Computed values

compound & space group & functional & result \\
\hline
Ag$_{4}$Te$_{2}$Se & #12 & r2SCAN meta-GGA & theoretical E$_{gap}$ 0.00 eV \\
Zr3Ti4As4 & Immm & r2SCAN meta-GGA & electron occupation of the 4d subshell per zirconium atom 3.2; DOS-weighted average of E − E$_{F}$ over occupied Zr 4d states -2.22 eV; electron occupation of the 3d subshell per titanium atom 3.0; DOS-weighted average of E − E$_{F}$ over occupied Ti 3d states -1.59 eV; electron occupation of the 4s subshell per arsenic atom 1.5; DOS-weighted average of E − E$_{F}$ over occupied As 4s states -11.94 eV \\
TlFeBr$_{5}$ & #2 & r2SCAN+U+rVV10 & energy above hull (E$_{hull}$) 71 meV per atom; mass density 4.53 g/cm^3; formation enthalpy with spin-orbit coupling -0.599 eV/atom \\
V$_{2}$GaSn$_{2}$ & #64 & r2SCAN meta-GGA & logarithmic volume derivative of the magnetic moment 4.53; incompressibility K 99.6 GPa \\
antiperovskite Ti$_{3}$AlC & - & r2SCAN meta-GGA & real part ε$_{1}$ of the complex permittivity for 633 nm light 19; imaginary part of the relative permittivity at 633 nm 19 \\
Nb2Co5ZnB2 & P4/mbm & r2SCAN meta-GGA & Nb 4d projected DOS at the Fermi level (states/eV per Nb atom) 0.90; Co 3d projected DOS at the Fermi level (states/eV per Co atom) 0.64; Zn 3d projected DOS at the Fermi level (states/eV per Zn atom) 0.019; B 2p projected DOS at the Fermi level (states/eV per B atom) 0.14 \\
SrNb$_{3}$O$_{7}$N & #8 & r2SCAN meta-GGA & elastic stiffness constant C$_{44}$ 51.6 GPa; elastic stiffness constant C$_{55}$ 45.5 GPa; elastic stiffness constant C$_{66}$ 35.3 GPa; elastic stiffness constant C$_{15}$ -1.4 GPa; elastic stiffness constant C$_{25}$ -3.9 GPa; elastic stiffness constant C$_{35}$ -0.8 GPa \\
LaIrGa & #62 & r2SCAN meta-GGA & volume per atom 20.9 Å3/atom \\